Fe3 Ta4 (space group P6/mmm, #191)
functional: r2SCAN
ρλ figure of merit along the worst transport axis: 15.3 ×10⁻¹⁶ Ω m²
spin polarization of the current: 24 %

Au1 Ge1 Sr1 (space group P-6m2, #187)
functional: r2SCAN
ρλ figure of merit along the worst transport axis: 18.1 ×10⁻¹⁶ Ω m²

MnCo5Al4 (space group P4/mmm)
functional: r2SCAN
ρλ figure of merit along the worst transport axis: 38.1 ×10⁻¹⁶ Ω m²
spin polarization of the current: 10 %

B1 Ir4 Mg2 Sc2 (space group I4/mmm, #139)
functional: r2SCAN
ρλ figure of merit along the worst transport axis: 49.7 ×10⁻¹⁶ Ω m²

Pd5 S1 Zn1 (space group P4/mmm, #123)
functional: r2SCAN
ρλ figure of merit along the worst transport axis: 27.7 ×10⁻¹⁶ Ω m²

La2Ru2In (space group C2/c)
functional: r2SCAN
ρλ figure of merit along the worst transport axis: 63.5 ×10⁻¹⁶ Ω m²

Ir3 Ni5 (space group P4/mmm, #123)
functional: r2SCAN
ρλ figure of merit along the worst transport axis: 8.81 ×10⁻¹⁶ Ω m²
spin polarization of the current: 6 %

La3SiN (space group Pnma)
functional: r²SCAN+rVV10
ρλ figure of merit along the worst transport axis: 27.9 ×10⁻¹⁶ Ω m²

Co1 Ga1 U1 (space group P-62m, #189)
functional: r2SCAN
ρλ figure of merit along the worst transport axis: 31.6 ×10⁻¹⁶ Ω m²
spin polarization of the current: -68 %

Al5 Co1 Cu1 La1 (space group Imm2, #44)
functional: r2SCAN
ρλ figure of merit along the worst transport axis: 19.8 ×10⁻¹⁶ Ω m²

CePd2In (space group P63/mmc)
functional: r2SCAN
ρλ figure of merit along the worst transport axis: 24.7 ×10⁻¹⁶ Ω m²

Cu2 Gd1 Ge2 Lu1 (space group P3m1, #156)
functional: r2SCAN
ρλ figure of merit along the worst transport axis: 269 ×10⁻¹⁶ Ω m²